MS0 gives a neutral arsenic-site vacancy (site 1 of 5) in triclinic Al2Ga4As5Sb (P1) (24-atom cell, from the pure elements) (remark: doubtful: it includes the strain energy of another functional's geometry) a formation enthalpy of 3.1 eV.

HSE06 hybrid DFT predicts that vanadium substituting for platinum in triclinic PtCuF6 (P-1) (1 in 6) (remark: doubtful) has a net μ_spin per cell of 5 μ_B and a largest local spin magnetic moment μ_spin of 0.939 μ_B.

r2SCAN meta-GGA predicts that the (100) surface plane of monoclinic CuCaBaO3 (C2/m) (12.4 Å film) has a mean nearest-neighbour (NN) spacing of 2.127 Å, a distance between the top and bottom atomic planes of the slab of 10.18 Å and a min. internuclear distance of 1.909 Å.

DFT (PBEsol) predicts that Rh substituting for Si (next to 6 Co and 3 Ti) in TiCoSi (P31m) (1 in 9) has a density of states within about 0.4 eV of the Fermi energy of 0.738 states/eV per atom.

r²SCAN+SOC gives a neutral magnesium antisite on the platinum site (site 5 of 5) in tetragonal Pt12ScMg3 (P4/mmm) (32-atom cell) a density of states within about 0.4 eV of the Fermi energy of 0.659 states/eV per atom.

r²SCAN+rVV10 gives the (110) surface of InNbO4 (C2/m) (11.1 Å film) an ionisation energy of 7.3 eV.

r2SCAN meta-GGA gives the (001) surface plane of orthorhombic HfNi2Si (Pmma) (6.0 Å film) a surface energy σ of 2.6 J m-2.

DFT (PBEsol) gives triclinic VIn2ZnO6 (P1) a largest local spin magnetic moment μ_spin of 0.769 μ_B.